crystal & system & method & remark & log10 of the unblocked reaction probability per gas-surface encounter at 300 °C (no blocking by the layer) \\
\hline
the reaction MoO2Cl2* → MoOCl2* + O* on Mo(321) precovered with 10.8 O per nm² & 1.11 nm² cell & harmonic transition-state theory on r²SCAN+rVV10//rev-vdW-DF2 & the same calculation in rev-vdW-DF2 missed its lab check on clean surfaces' barriers; the barrier may be far too high, as the path may not begin at the reactant's lowest pose; the saddle has no imaginary mode on a rigid slab; the layer rearranges into a higher form than its reference, and a lower one may exist; an earlier saddle may be higher; may be too fast, as any rise to the separated fragments isn't counted & 0.0 \\
reaction Ru(PhEt)(chd)* → Ru(cyclo[CH2CHCHCHCHCH])(PhEt)* + H* on Ru(0001) precovered with 5.0 O per nm² & 1.59 nm² cell, PhEt: ethylbenzene, chd: 1,3-cyclohexadiene & harmonic transition-state theory on rev-vdW-DF2 & this method missed its lab check on clean surfaces' barriers; any barrier to entering the layer is left out; may be too fast, as any rise to the separated fragments isn't counted & -1.1 \\